[PET-OMat-S (machine-learned potential)] tetragonal GaAuCa2 (No. 123), (110) surface plane, 10.1 Å thick film: surface energy per unit area = 0.55 J/m2